{"compound": "Ta3Nb2Fe", "space_group": "#65", "system": "antiferromagnetic order between adjacent (010) planes", "method": "r²SCAN", "magnetic moment [μB/atom]": 0.00}